| compound | case | functional | remark | adsorption energy (negative if bound) [eV] |
|---|---|---|---|---|
| AlMe2Cl adsorbed on dried amorphous SiO2, with strained, exposed Si and 1.4 free OH per nm² | coverage 0.69 × 10¹⁴ cm⁻², molecular state | CCSD(T)-corrected RPA+rSE//r²SCAN+rVV10 | not checked against measurements; one small patch, and a learned potential made the glass; counts from the monomer, though the vapour can be largely dimers; the surface is metastable, as it has a lower form; at best metastable, as a reacted form is lower in r2SCAN+rVV10 | -1.67 |